Calculated properties

We ran DFT (LDA) on ordered Si0.5Ge0.25Sn0.25 (No. 115) and found that its average volume per atom is 23.4 A^3/atom.